First-principles data

At the rev-vdW-DF2//r2SCAN+rVV10 level, HexSH adsorbed on amorphous SiO2 with 4.1 Si-CH3 per nm² (coverage 0.69 per nm², intact) (remark: not checked against measurements; one small patch, and a learned potential made the glass) shows an adsorbate binding energy E<sub>b</sub> (more negative = stronger binding) of -0.57 eV. According to rev-vdW-DF2, CF<sub>2</sub> adsorbed on TiN(111) with a full monolayer of O at the next N lattice sites and 1/3 ML H bonded to the O (coverage 1.08 per nm², intact) (remark: not checked against measurements; an idealized termination; at best metastable, as a reacted form is lower in r2SCAN+rVV10) has an adsorbate binding energy E<sub>b</sub> (more negative = stronger binding) of -0.68 eV. According to RPBE//rev-vdW-DF2, surface-bound MoOBr<sub>4</sub> on silicon-terminated Mo<sub>3</sub>Si(110) (remark: the same calculation in rev-vdW-DF2 missed its lab check) has an adsorption energy ΔE<sub>ads</sub> (exothermic negative) of -1.87 eV and a formation energy taking Mo(s), HBr(g), H<sub>2</sub>O(g) and H<sub>2</sub>(g) as the reference states of -2.82 eV. At the RPA+rSE@PBEsol//r2SCAN+rVV10 level, ZnEt2 adsorbed on hydroxylated anatase TiO2(001), with 4.7 terminal OH per nm² (coverage 0.78 per nm², intact) (remark: not checked against measurements; the real surface's reconstruction is left out) shows an adsorbate binding energy E<sub>b</sub> (more negative = stronger binding) of -0.80 eV. According to RPA+rSE@PBEsol//r2SCAN+rVV10, Mo(CO)6 on the hydroxylated (-111) facet of monoclinic-phase ZrO2 bearing 4.5 bridging OH nm⁻² (adsorbed without dissociation, 0.75/nm²) (remark: not checked against measurements) has an adsorbate binding energy E<sub>b</sub> (more negative = stronger binding) of -0.71 eV. According to rev-vdW-DF2, BCl<sub>3</sub> on bare C54-phase TiSi<sub>2</sub>(001) (coverage 0.64 per nm², intact) (remark: not checked against measurements; the thin slab distorts; the surface is metastable, as it has a lower form) has an adsorbate binding energy E<sub>b</sub> (more negative = stronger binding) of -2.38 eV. At the HSE06-D3//r2SCAN+rVV10 level, (1,5-cyclooctadiene)dimethylplatinum adsorbed on hydroxylated α-Al2O3(0001), with 15.3 bridging OH per nm² (coverage 0.73 per nm², intact) (remark: not checked against measurements) shows an adsorbate binding energy E<sub>b</sub> (more negative = stronger binding) of -1.03 eV. According to rev-vdW-DF2//r2SCAN+rVV10, AlMe2Cl adsorbed on AlN(10-10), with one F on each top Al and one H on each top N (coverage 1.08 per nm², intact) (remark: not checked against measurements; counts from the monomer, though the vapour can be largely dimers) has an adsorbate binding energy E<sub>b</sub> (more negative = stronger binding) of -0.97 eV. At the RPBE//rev-vdW-DF2 level, Al(acetylacetonate)I2/CoAl(110) (Al/Co-terminated) (acac: acetylacetonate) (remark: the same calculation in rev-vdW-DF2 missed its lab check; an adsorbate has partly split; some starts fell apart, so it may be short-lived) shows an adsorption energy ΔE<sub>ads</sub> (exothermic negative) of -1.71 eV and a ΔE<sub>form</sub>, energy zero set by solid Al and CH<sub>4</sub>, H<sub>2</sub>O, HI and H<sub>2</sub> gases of 0.80 eV. At the ωB97M-V//r2SCAN+rVV10 level, H<sub>2</sub>S on fluorinated monoclinic HfO<sub>2</sub>(001) with F_br at 7.6 nm⁻² (coverage 0.95 per nm², intact) (remark: not checked against measurements; one of several forms of this termination; the surface is metastable, as it has a lower form) shows an adsorbate binding energy E<sub>b</sub> (more negative = stronger binding) of -0.90 eV. According to RPBE-D3//r2SCAN+rVV10, Ta(NMe2)5 adsorbed on bare Si(100), with buckled dimers (p(2×2)) (coverage 0.85 per nm², intact) (remark: the same calculation in r2SCAN+rVV10 missed its lab check; partly dissociated, with a bond stretched by over 18%; at best metastable, as a reacted form is lower in r2SCAN+rVV10) has an adsorbate binding energy E<sub>b</sub> (more negative = stronger binding) of -1.63 eV. At the optB88-vdW//rev-vdW-DF2 level, CH4 adsorbed on Mo(321) precovered with 5.4 C per nm² (1.11 nm² cell) (remark: the same calculation in rev-vdW-DF2 missed its lab check on clean surfaces; the surface itself rearranges; the layer rearranges into a lower form than its reference; the layer has a lower arrangement that the search missed) shows an adsorption energy ΔE<sub>ads</sub> (exothermic negative) of -0.45 eV. At the r2SCAN+rVV10 level, butanal adsorbed on Ru(0001), with a full layer of H in fcc hollows (coverage 0.99 per nm², intact) (remark: not checked against measurements; at best metastable, as a reacted form is lower in r2SCAN+rVV10) shows an adsorbate binding energy E<sub>b</sub> (more negative = stronger binding) of -0.50 eV. According to r2SCAN+rVV10//rev-vdW-DF2, the O-precovered (9.7 atoms/nm²) Si termination of tetragonal MoSi<sub>2</sub>(112) with one Cl adatom added (1.24 nm² cell) (remark: the same calculation in rev-vdW-DF2 missed its lab check on clean surfaces; the surface itself rearranges; the layer rearranges into a lower form than its reference; the layer has a lower arrangement that the search missed; the search may have missed a lower arrangement of the layer; may include a further rebuilding of the surface) has an adsorption energy ΔE<sub>ads</sub> (exothermic negative) of -3.76 eV and a coverage-induced change in adsorption energy from the clean surface (positive if weaker) of 0.12 eV. According to HSE06-D3//r2SCAN+rVV10, TaCl5 adsorbed on amorphous Si3N4 with 4.3 NH2 and 4.3 NH per nm² (coverage 0.86 per nm², intact) (remark: not checked against measurements; one small patch, and a learned potential made the glass; the surface is metastable, as it has a lower form; a bond of the surface opens) has an adsorbate binding energy E<sub>b</sub> (more negative = stronger binding) of -2.29 eV. At the rev-vdW-DF2 level, CH<sub>2</sub>CO/Co(0001) (remark: this method missed its lab check) shows an adsorption energy ΔE<sub>ads</sub> (exothermic negative) of -1.44 eV and a ΔE<sub>f</sub> (vs. CH<sub>4</sub>(g), H<sub>2</sub>O(g), H<sub>2</sub>(g)) of 2.42 eV.